DFT results

Within RPBE//rev-vdW-DF2, the reaction Al(CH3)2ClI* → Al(CH3)ClI* + CH3* on Al-terminated γ-TiAl(110) is found to have a forward activation barrier from the adsorbed reactant of 1.25 eV.